DFT results

clean GaSb(110) surface, neutral S atom on Sb's site, lateral cell area of 1.58 nm² by HSE06-D3(BJ)//r²SCAN+rVV10 (remark: r2SCAN+rVV10 missed its lab check; its electronic state is in doubt; may include the trapping of the dopant's carrier) → ΔE_seg(L6→L3), negative for favourable segregation -0.06 eV